DFT results

formula & symmetry & system & theory & remark & net magnetic moment μ [μB per atom] \\
\hline
TiCrCN & P4/mmm, no. 123 & - & LAK & not the ground state & 0.73 \\
NiCu & P4/nmm & - & GGA-PBE & - & 0.20 \\
Fe3TeO6 & R3, no. 146 & - & HSE06 & - & 0.40 \\
CdMnSSe & Cm, no. 8 & +1.2% shear strain between [010] and [001] & HSEsol & - & 0.00 \\
CoFe2Pt4Ni5 & Pmm2, no. 25 & - & r²SCAN & - & 1.16 \\
Li2FeCuO4 & I-4m2, no. 119 & - & GGA-PBEsol & - & 0.48 \\
WVS2Se2 & P3m1 & -1% biaxial strain in the (0001) plane & PBE+rVV10L & - & 0.14 \\
Co2WMoO8 & P2 & -3.6% uniaxial strain along [100] & PBEsol+U & - & 0.50 \\
nickel metaphosphate (NiP2O6) & P-1, no. 2 & - & HSE06 & - & 0.22 \\
Cr2OTeCl2 & Pmm2, no. 25 & - & GGA-PBE & - & 1.09 \\
VPt2Se4Te2 & P-3m1, no. 164 & +2% biaxial strain in the (0001) plane & r²SCAN+rVV10 & - & 0.17 \\
MnPdNiGe & F-43m, no. 216 & - & GGA-PBE & - & 1.01 \\